With r2SCANh, we obtain for Y4Bi4AuRhSn6O28 (space group P1) a formation enthalpy of -2.02 eV per atom.

With r²SCAN, we obtain for monoclinic Pb3CdRu4O14 (space group C2) a formation enthalpy of -1.20 eV per atom.